DFT-PBEsol run on Ta₂AgAl₃ (space group P6₃/mmc), neutral Ag on the Ta site, supercell size: 36 atoms, reference: pure elements finished: defect formation energy = 1.87 eV
LAK run on Co₂AuSn₄ (space group R3̄m), Cu dopant on a Co site, on 1 of 8 sublattice sites finished: density of states within about 0.4 eV of the Fermi level = 0.464 states/eV per atom